DFT results

Q: What does PET-OMat-S (machine-learned potential) give for Mo4Pt3Ag (Cmm2)?
A: The bulk modulus is 241 GPa.

Task: estimate the GGA-PBEsol result for cubic Mo$_{5}$Nb$_{3}$ (Im-3m).
Answer: Poisson's ratio (Hill) 0.320, longitudinal wave velocity of the polycrystalline aggregate 6.230 km s⁻¹, polycrystalline shear wave velocity 3.204 km s⁻¹ and θ$_{D}$^el 423.7 K

Task: estimate the GGA-PBEsol result for tetragonal Ni$_{2}$RuW (I-4m2).
Answer: bulk modulus 294 GPa

Q: What does r²SCAN give for tetragonal ordered MgSn$_{0.5}$Si$_{0.5}$N$_{2}$ (I-4)?
A: The θ$_{D}$^el is 637.9 K.